{"formula": "Ba", "sg": "Im-3m", "xc": "DFT-r2SCAN", "density of states within about 0.4 eV of the Fermi level [states/eV per atom]": 1.272}